Calculated properties

formula	symmetry	theory	bulk modulus [GPa]
HfAuIn	F4̄3m	PET-OMat-S (machine-learned potential)	113
VTi₃C₄	I4/mmm	PET-MAD-S 1.6 (machine-learned potential)	246
TiNb2CoIr2Al6	Cmmm	GGA-PBEsol	174
Co6SiGe	Fm-3m	GGA-PBEsol	249
NaPbSeCl	R3m	PET-OMat-S (machine-learned potential)	25
ordered CuInS₀.₅Se₁.₅	C2	GGA-PBEsol	66
Ba₂CaAu	Amm2	GGA-PBEsol	17
K₂SnHfTe₃Se	Pm	GGA-PBEsol	31